Computed values

Task: estimate the GGA-PBE result for boron at the carbon position (B_C) (site 2 of 2) in Pb3C2Ge in P3m1, #156 (12.5% B substitution).
Answer: lattice parameter a 3.970 Å, c lattice constant 10.38 Å, average bond length at the dopant site (4 nearest neighbors) 2.386 Å and relative variation of the volume per atom -0.197 %